DFT results

isolated neutral Co–Tl diatomic system, vs. E_cm, classical scattering on the repulsive part of V(r), lowest state found; scalar-relativistic LDA (remark: not checked against measurements); momentum-transfer cross section (at 100 eV): 4.62 Å²; momentum-transfer cross section (at 300 eV): 2.94 Å²; momentum-transfer cross section (at 1000 eV): 1.65 Å²; momentum-transfer cross section (at 3000 eV): 0.920 Å²
isolated neutral Ca–Cd diatomic system, vs. E_cm, classical scattering on the repulsive part of V(r), lowest state found; scalar-relativistic r2SCAN (remark: not checked against measurements); momentum-transfer cross section (at 100 eV): 4.32 Å²; momentum-transfer cross section (at 300 eV): 2.57 Å²; momentum-transfer cross section (at 1000 eV): 1.38 Å²; momentum-transfer cross section (at 3000 eV): 0.692 Å²
isolated neutral Kr–Tc diatomic system, vs. E_cm, classical scattering on the repulsive part of V(r), lowest state found; scalar-relativistic r2SCAN (remark: not checked against measurements); momentum-transfer cross section (at 100 eV): 4.78 Å²; momentum-transfer cross section (at 300 eV): 3.02 Å²; momentum-transfer cross section (at 1000 eV): 1.63 Å²; momentum-transfer cross section (at 3000 eV): 0.849 Å²
isolated neutral Zr–Te diatomic system, vs. E_cm, classical scattering on the repulsive part of V(r), lowest state found; scalar-relativistic r2SCAN (remark: not checked against measurements); momentum-transfer cross section (at 100 eV): 5.63 Å²; momentum-transfer cross section (at 300 eV): 3.48 Å²; momentum-transfer cross section (at 1000 eV): 1.89 Å²; momentum-transfer cross section (at 3000 eV): 1.01 Å²
an isolated pair of neutral Na and In atoms, lowest electronic state found, classical scattering by the repulsive part of the potential, by centre-of-mass energy; scalar-relativistic LDA (remark: not checked against measurements); momentum-transfer cross section (at 100 eV): 3.55 Å²; momentum-transfer cross section (at 300 eV): 2.13 Å²; momentum-transfer cross section (at 1000 eV): 1.04 Å²; momentum-transfer cross section (at 3000 eV): 0.494 Å²
isolated neutral Sr–W diatomic system, vs. E_cm, classical scattering on the repulsive part of V(r), lowest state found; scalar-relativistic MP2 (remark: not checked against measurements; less sure, as one determinant describes the pair poorly); momentum-transfer cross section (at 100 eV): 4.99 Å²; momentum-transfer cross section (at 300 eV): 3.24 Å²; momentum-transfer cross section (at 1000 eV): 1.85 Å²
isolated neutral V–In diatomic system, vs. E_cm, classical scattering on the repulsive part of V(r), lowest state found; scalar-relativistic PBE0 (remark: not checked against measurements); momentum-transfer cross section (at 100 eV): 4.48 Å²; momentum-transfer cross section (at 300 eV): 2.67 Å²; momentum-transfer cross section (at 1000 eV): 1.41 Å²; momentum-transfer cross section (at 3000 eV): 0.738 Å²
isolated neutral As–Te diatomic system, vs. E_cm, classical scattering on the repulsive part of V(r), lowest state found; scalar-relativistic ωB97M-V (remark: not checked against measurements); momentum-transfer cross section (at 100 eV): 4.89 Å²; momentum-transfer cross section (at 300 eV): 3.07 Å²; momentum-transfer cross section (at 1000 eV): 1.72 Å²; momentum-transfer cross section (at 3000 eV): 0.895 Å²
an isolated pair of neutral Ni and Ta atoms, lowest electronic state found, classical scattering by the repulsive part of the potential, by centre-of-mass energy; scalar-relativistic CCSD(T) (remark: not checked against measurements; less sure, as one determinant describes the pair poorly); momentum-transfer cross section (at 100 eV): 3.94 Å²; momentum-transfer cross section (at 300 eV): 2.62 Å²
isolated neutral Mo–Te diatomic system, vs. E_cm, classical scattering on the repulsive part of V(r), lowest state found; scalar-relativistic PBE0 (remark: not checked against measurements); momentum-transfer cross section (at 100 eV): 5.56 Å²; momentum-transfer cross section (at 300 eV): 3.49 Å²; momentum-transfer cross section (at 1000 eV): 1.91 Å²; momentum-transfer cross section (at 3000 eV): 1.04 Å²
isolated neutral O–Zr diatomic system, vs. E_cm, classical scattering on the repulsive part of V(r), lowest state found; scalar-relativistic r2SCAN (remark: not checked against measurements); momentum-transfer cross section (at 100 eV): 2.54 Å²; momentum-transfer cross section (at 300 eV): 1.59 Å²; momentum-transfer cross section (at 1000 eV): 0.786 Å²; momentum-transfer cross section (at 3000 eV): 0.351 Å²
isolated neutral Au–Tl diatomic system, vs. E_cm, classical scattering on the repulsive part of V(r), lowest state found; scalar-relativistic CCSD(T) (remark: not checked against measurements); momentum-transfer cross section (at 100 eV): 6.22 Å²; momentum-transfer cross section (at 300 eV): 4.13 Å²
isolated neutral Ne–Te diatomic system, vs. E_cm, classical scattering on the repulsive part of V(r), lowest state found; scalar-relativistic ωB97M-V (remark: not checked against measurements); momentum-transfer cross section (at 100 eV): 3.44 Å²; momentum-transfer cross section (at 300 eV): 2.11 Å²; momentum-transfer cross section (at 1000 eV): 1.03 Å²; momentum-transfer cross section (at 3000 eV): 0.483 Å²
isolated neutral Ne–Cu diatomic system, vs. E_cm, classical scattering on the repulsive part of V(r), lowest state found; scalar-relativistic Hartree-Fock (remark: not checked against measurements); momentum-transfer cross section (at 100 eV): 2.59 Å²; momentum-transfer cross section (at 300 eV): 1.48 Å²; momentum-transfer cross section (at 1000 eV): 0.696 Å²; momentum-transfer cross section (at 3000 eV): 0.322 Å²
isolated neutral Fe–Se diatomic system, vs. E_cm, classical scattering on the repulsive part of V(r), lowest state found; scalar-relativistic PBE0 (remark: not checked against measurements); momentum-transfer cross section (at 100 eV): 3.69 Å²; momentum-transfer cross section (at 300 eV): 2.32 Å²; momentum-transfer cross section (at 1000 eV): 1.24 Å²; momentum-transfer cross section (at 3000 eV): 0.620 Å²
isolated neutral Si–Au diatomic system, vs. E_cm, classical scattering on the repulsive part of V(r), lowest state found; scalar-relativistic PBE0 (remark: not checked against measurements); momentum-transfer cross section (at 100 eV): 4.00 Å²; momentum-transfer cross section (at 300 eV): 2.52 Å²; momentum-transfer cross section (at 1000 eV): 1.33 Å²; momentum-transfer cross section (at 3000 eV): 0.671 Å²
an isolated pair of neutral Ne and Zr atoms, lowest electronic state found, classical scattering by the repulsive part of the potential, by centre-of-mass energy; scalar-relativistic CCSD(T) (remark: not checked against measurements; less sure, as one determinant describes the pair poorly); momentum-transfer cross section (at 100 eV): 3.09 Å²; momentum-transfer cross section (at 300 eV): 1.77 Å²; momentum-transfer cross section (at 1000 eV): 0.897 Å²; momentum-transfer cross section (at 3000 eV): 0.408 Å²
an isolated pair of neutral F and Br atoms, lowest electronic state found, classical scattering by the repulsive part of the potential, by centre-of-mass energy; scalar-relativistic CCSD(T) (remark: not checked against measurements); momentum-transfer cross section (at 100 eV): 2.61 Å²; momentum-transfer cross section (at 300 eV): 1.61 Å²; momentum-transfer cross section (at 1000 eV): 0.774 Å²; momentum-transfer cross section (at 3000 eV): 0.348 Å²
isolated neutral F–Sn diatomic system, vs. E_cm, classical scattering on the repulsive part of V(r), lowest state found; scalar-relativistic Hartree-Fock (remark: not checked against measurements); momentum-transfer cross section (at 100 eV): 3.28 Å²; momentum-transfer cross section (at 300 eV): 1.93 Å²; momentum-transfer cross section (at 1000 eV): 0.951 Å²; momentum-transfer cross section (at 3000 eV): 0.440 Å²
an isolated pair of neutral Ca and I atoms, lowest electronic state found, classical scattering by the repulsive part of the potential, by centre-of-mass energy; scalar-relativistic CCSD(T) (remark: not checked against measurements); momentum-transfer cross section (at 100 eV): 5.15 Å²; momentum-transfer cross section (at 300 eV): 3.00 Å²; momentum-transfer cross section (at 1000 eV): 1.48 Å²; momentum-transfer cross section (at 3000 eV): 0.730 Å²
isolated neutral B–Tl diatomic system, vs. E_cm, classical scattering on the repulsive part of V(r), lowest state found; scalar-relativistic LDA (remark: not checked against measurements); momentum-transfer cross section (at 100 eV): 2.78 Å²; momentum-transfer cross section (at 300 eV): 1.62 Å²; momentum-transfer cross section (at 1000 eV): 0.784 Å²; momentum-transfer cross section (at 3000 eV): 0.354 Å²
isolated neutral Ni–Sn diatomic system, vs. E_cm, classical scattering on the repulsive part of V(r), lowest state found; scalar-relativistic LDA (remark: not checked against measurements); momentum-transfer cross section (at 100 eV): 4.27 Å²; momentum-transfer cross section (at 300 eV): 2.75 Å²; momentum-transfer cross section (at 1000 eV): 1.49 Å²; momentum-transfer cross section (at 3000 eV): 0.796 Å²
isolated neutral V–Lu diatomic system, vs. E_cm, classical scattering on the repulsive part of V(r), lowest state found; scalar-relativistic r2SCAN (remark: not checked against measurements); momentum-transfer cross section (at 100 eV): 3.90 Å²; momentum-transfer cross section (at 300 eV): 2.52 Å²; momentum-transfer cross section (at 1000 eV): 1.45 Å²; momentum-transfer cross section (at 3000 eV): 0.784 Å²
isolated neutral B–Hf diatomic system, vs. E_cm, classical scattering on the repulsive part of V(r), lowest state found; scalar-relativistic r2SCAN (remark: not checked against measurements); momentum-transfer cross section (at 100 eV): 2.47 Å²; momentum-transfer cross section (at 300 eV): 1.45 Å²; momentum-transfer cross section (at 1000 eV): 0.697 Å²; momentum-transfer cross section (at 3000 eV): 0.318 Å²